First-principles data

otherwise clean GaSb(110) surface, reaction CH3* + H* → CH4(g) (recombinative desorption) at two top atoms that face each other across a trough (Ga-CH3 and Sb-H), 1.58 nm² cell by r²SCAN+rVV10 -> C-H distance at the transition state (a bond that the reaction forms) 1.59 Å, Ga-C distance at the transition state (a bond that the reaction breaks) 2.19 Å, Sb-H distance at the transition state (a bond that the reaction breaks) 1.96 Å, lower bound on the transition state's imaginary frequency 1167 cm-1